Calculated properties

We ran LAK on r2SCAN geometries on an O atom (bonded to 2 Ga and 1 Zn; 3.52 Å from the defect) at an O vacancy holding one H (charge +1; as H on metal; the missing O was bonded to 2 Ga and 1 Zn; nearest metals Ga at 1.6 Å, Ga at 2.0 Å, Zn at 2.5 Å, Zn at 3.1 Å and Zn at 3.3 Å) in amorphous oxide of Ga and Zn in the atomic ratio 1:1 (remark: such values missed their lab check; a learned potential made the glass) and found that its quadrupole coupling C_Q of ¹⁷O is 4.72 MHz.
We ran r²SCAN on an O atom (bonded to 2 In and 1 Ga; 2.63 Å from the defect) at an O vacancy holding two H (charge +2; as one H on metal and a hydroxyl; the missing O was bonded to 3 In and 1 Ga; nearest metals In at 2.1 Å, In at 2.2 Å, Ga at 2.4 Å, In at 2.4 Å and Ga at 3.7 Å) in amorphous In-Ga-Zn oxide (In:Ga:Zn = 3:2:1) (remark: not checked against measurements; a learned potential made the glass; without the cell's charged background, about 0.2 eV higher per unit of positive charge; with the core hole its sign may differ) and found that its initial-state O 1s binding-energy shift (relative to its element's mean in the defect-free film) is -0.44 eV and its initial-state O 1s binding-energy shift (relative to the same atom without the defect) is 0.18 eV.
We ran HSE06 on Cu on Si's site near the interface of pseudomorphic Si0.75Ge0.25 on Si(001) (depth 2.0 Å in Si<sub>0.75</sub>Ge<sub>0.25</sub> from interface 1, 4 Si nearest neighbours) (remark: one site in one model) and found that its transition level above valence band of Si (-1/-2) is 0.98 eV and its transition level below conduction band of Si (-1/-2) is 0.14 eV.
When the gas-phase silylation reaction Hf(N(CH<sub>3</sub>)<sub>2</sub>)4 + SiH<sub>2</sub>Cl<sub>2</sub> → Hf(N(CH<sub>3</sub>)<sub>2</sub>)3(SiHCl<sub>2</sub>) + HN(CH<sub>3</sub>)<sub>2</sub> is calculated with PW6B95-D3(BJ)//ωB97X-D3(BJ) (remark: not checked against measurements; part of the path wasn't followed, so the barrier may be higher), the transition-state enthalpy at 298 K (relative to the separated reactants, singlet path, step 1 of 2) is 58.8 kJ/mol.
When the reactant complex of the gas-phase abstraction MoF5 + SiCl3 → MoF4 + SiCl3F (triplet) is calculated with PW6B95-D3(BJ)//ωB97X-D3(BJ) (remark: not checked against measurements), the enthalpy at 298 K relative to the separated reactants is -26.0 kJ/mol.
We ran r²SCAN on hafnium diffusion along the Σ5 (310)[001] symmetric tilt grain boundary in fcc copper (remark: this method missed its lab check) and found that its segregation energy from its most stable site in bulk Cu (negative if bound) is -1.52 eV.
When the H-loss step C<sub>2</sub>H<sub>6</sub>* → C<sub>2</sub>H<sub>5</sub>* + H* on the ScSi(010) slab (Sc/Si-terminated, bulk cell edges c < a < b) is calculated with r2SCAN+rVV10//rev-vdW-DF2 (remark: not checked against measurements), the reaction energy (each species adsorbed separately) is -0.13 eV.
We ran ωB97M-V//r2SCAN+rVV10 on the reaction AlBr* + F* + HBr(g) → AlBr2* + HF(g) at a top Al atom (originally bonded to 5 F) on α-AlF<sub>3</sub>(11-20) (1.39 nm^2 surface supercell) (remark: not checked against measurements; a state may be metastable) and found that its reaction energy of the ligand's uptake is 0.76 eV.
We ran r2SCAN+rVV10 on planar-constrained hexagonal h-GaN with 8.33% of the cations replaced by Be and 8.33% by Hf (fully relaxed, single Ga<sub>40</sub>Be<sub>4</sub>Hf<sub>4</sub>N<sub>48</sub> SQS) and found that its effective coordination number of N is 3.4 and its mean bond length of N is 1.924 Å.
We ran r2SCAN+rVV10 on a near-interface As dangling-bond trap with Al, Ga and In back bonds (one of each) for Al$_2$O$_3$ on As-terminated In$_{0.5}$Ga$_{0.5}$As(001) (1.0 Å into the In0.5Ga0.5As from interface 2, the lower As-terminated (001) face of In0.5Ga0.5As against Al2O3, total charge 0, reaction: As-H + HCl → As-Cl + H2) (remark: one path at one site in one model; an end point may not be fully relaxed; the path dips below its end; not checked against measurements) and found that its reaction energy (final less initial state) is -0.68 eV.
When a recoiling O atom in InGaZnO4 (layered, Ga/Zn-ordered structure, axes b < a < c, bonded to 3 In and 1 Zn, 182-atom cell at 0 K, kicked about 3° off [001], 60° from pointing at a bonded neighbour, on a line that passes 1.7 Å from the Zn atom 4.1 Å ahead, one trajectory after a recoil of 14.3 eV) is calculated with r²SCAN (remark: not checked against measurements; may be off, as a trajectory didn't conserve energy well), the potential energy over the perfect crystal's (at the trajectory's highest frame) is 11.36 eV.
When an O vacancy near the interface of amorphous La2O3 on amorphous SiO2 (6.1 Å into the amorphous La2O3 from interface 1) is calculated with r²SCAN (remark: one site in one model; the glass itself may hold the carrier; a lower electronic state wasn't relaxed; includes a wider rearrangement of the stack; the same calculation in HSE06 missed its lab check), the transition level above valence band of amorphous La2O3 (+1/0) is 3.21 eV and the transition level above valence band of amorphous La2O3 (0/-1) is 3.20 eV.
We ran r²SCAN on Zn diffusion along the Σ13 (31-40)[0001] symmetric tilt grain boundary in hcp Ru (remark: this method missed its lab check) and found that its activation energy including any defect formation (along [0001]) is 2.86 eV, its activation energy including any defect formation (along [5-720]) is 2.82 eV, its activation energy in the easiest direction minus the bulk's is -1.89 eV and its activation energy in the easiest direction minus the bulk's, plus the segregation energy is -2.65 eV.
We ran r²SCAN on interstitial H in amorphous In-Ga-Sn-Zn oxide (In:Ga:Sn:Zn = 2:1:1:2) (Δμ = 0 relative to ½H<sub>2</sub>, E<sub>F</sub> = CBM, sample 4 with 145 atoms) (remark: a learned potential made the glass; the activation energy is too high, to judge by measurements on In-Ga-Zn oxides) and found that its lowest formation energy plus long-range migration barrier (charge +1) is -0.18 eV.
We ran r2SCAN with HSE06 band edges on Se<sub>Si</sub> in Si (remark: unreliable, as a larger cell changes the relaxation energy greatly) and found that its relaxation energy (electron capture at charge +2) is 0.09 eV.
When a free-standing (-111) slab of monoclinic (P21/c) Hf<sub>0.5</sub>Zr<sub>0.5</sub>O<sub>2</sub> with 6 cation layers (Hf–Zr alternating planes, no adsorbates, 1 Zn_Hf + 1 V_O / 44 Å², dopants in the outermost cation layer) is calculated with r2SCAN+rVV10 (remark: not checked against measurements), the solution energy (taking up wurtzite ZnO and giving off monoclinic HfO2) is 0.357 eV per Zn and the change on doping in the vacuum-level step (face near the dopants minus far face) is 0.11 eV.